Formula & Case & Functional & Remark & Rh 3d5/2 binding energy (referenced to the Fermi level, calibrated to one measured line) [eV] & ΔE$_B$(Rh 3d5/2) relative to the substrate line [eV] & Initial-state Rh 3d5/2 chemical shift referenced to the substrate signal [eV] & Relaxation contribution to the Rh 3d5/2 chemical shift with respect to the substrate peak [eV] \\
\hline
bare Rh(111) & surface Rh atom (bonded to 9 Rh, and to 2 C of the adsorbate; 0.2 Å above the adsorbate-free surface's top heavy atom; one of 2 alike) beside reacted dicobalt hexacarbonyl tert-butylacetylene (split into C10H10Co2O4 (on Rh) and 2 × CO (on Rh)), coverage 1.01 per nm² & r²SCAN ΔSCF on r²SCAN+rVV10 geometries & its lab check passed, but had no case like this; other products may be lower & 307.00 & -0.22 & -0.45 & 0.23 \\